Calculated properties

HfNbMnCo (F$\bar{4}$3m, no. 216), neutral hafnium vacancy defect (VHf), 32-atom cell, chemical potentials of the pure elements | r2SCAN meta-GGA (remark: doubtful: it includes the strain energy of another functional's geometry) | defect formation energy: 3.9 eV